[r2SCAN+rVV10] atomic Cl adsorbed on α-quartz SiO2(0001) with 9.7 geminal silanols per nm², θ = 0.70 nm⁻²: minimum Cl-O distance between adsorbate Cl and surface O = 2.40 Å, minimum H-bond length, surface O-H···Cl (H···acceptor distance) = 2.14 Å